Simulation summary

- Pt2CuAl (#123), +3.6% uniaxial strain along [001]: GGA-PBE (remark: doubtful) avg. Fermi velocity vF 5.453 10⁵ m/s
- auricupride (AuCu3): LAK (remark: doubtful) avg. Fermi velocity vF 9.312 10⁵ m/s
- zinc germanium nitride (ZnGeN2) (#187), at 6 GPa: PBE+D3(BJ) avg. Fermi velocity vF 3.660 10⁵ m/s
- hcp Cd (P63/mmc), -4.5% biaxial strain in the (0001) plane, other dimensions held: GGA-PBEsol (remark: doubtful) avg. Fermi velocity vF 15.38 10⁵ m/s, E_strained − E_unstrained 70.28 meV per atom
- MoSiC2 (P3m1), +2% biaxial strain in the (10-10) plane: GGA-PBEsol avg. Fermi velocity vF 3.605 10⁵ m/s, E_strained − E_unstrained 12.45 meV per atom, avg. in-plane stress (+ = tension) 8.533 GPa
- RuRh (R-3m): GGA-PBE avg. Fermi velocity vF 5.930 10⁵ m/s
- tellurium (Te) (#12): LDA avg. Fermi velocity vF 7.562 10⁵ m/s
- NiS3 (Pmmm): r²SCAN (remark: doubtful) avg. Fermi velocity vF 6.547 10⁵ m/s
- CrB-type calcium monosilicide, at 6 GPa: r²SCAN (remark: doubtful) avg. Fermi velocity vF 3.677 10⁵ m/s
- tin antimonide (SnSb) (#123), +1.5% uniaxial strain along [110], other dimensions held: GGA-PBE (remark: doubtful) avg. Fermi velocity vF 11.29 10⁵ m/s, E_strained − E_unstrained 1.609 meV per atom
- hexagonal close-packed lutetium, at 4 GPa: GGA-PBE (remark: doubtful) avg. Fermi velocity vF 3.145 10⁵ m/s
- hafnium nitride (HfN) (#194): LDA (remark: doubtful) avg. Fermi velocity vF 5.039 10⁵ m/s
- AlNb (#123), on the lattice of AlMn: LDA (remark: doubtful) avg. Fermi velocity vF 6.954 10⁵ m/s
- silicon (Si) (#194): GGA-PBEsol (remark: doubtful) avg. Fermi velocity vF 14.41 10⁵ m/s
- HfZrN2 (#187): GGA-PBE (remark: doubtful) avg. Fermi velocity vF 4.615 10⁵ m/s
- 4H-Cu (P63/mmc): GGA-PBEsol avg. Fermi velocity vF 9.753 10⁵ m/s
- hexagonal close-packed aluminum: LDA (remark: doubtful) avg. Fermi velocity vF 14.63 10⁵ m/s
- zirconium nitride (ZrN) (#194): vdW-DF-cx (remark: doubtful) avg. Fermi velocity vF 4.701 10⁵ m/s
- CoAl3 (#221), +3% uniaxial strain along [111]: r²SCAN (remark: doubtful) avg. Fermi velocity vF 5.692 10⁵ m/s
- L12 Ag3In: GGA-PBE avg. Fermi velocity vF 12.23 10⁵ m/s
- Cu3Au-type AuAg3: GGA-PBEsol (remark: doubtful) avg. Fermi velocity vF 10.72 10⁵ m/s
- Zr2CN (#166): GGA-PBEsol avg. Fermi velocity vF 8.233 10⁵ m/s, structural energy difference relative to the Fmmm form 2.18 meV per atom
- NiCuAl2 (#160): r²SCAN (remark: doubtful) avg. Fermi velocity vF 5.229 10⁵ m/s
- titanium monosilicide (TiSi) (#194): r²SCAN avg. Fermi velocity vF 3.901 10⁵ m/s, shear modulus (VRH average) 48.16 GPa, Young's modulus (Voigt–Reuss–Hill average) 126.9 GPa, structural energy difference relative to the Pnma form 390.7 meV per atom, Hill-averaged Poisson ratio 0.317; vs observed: TiSi (Pnma): Young's modulus = 214.84 GPa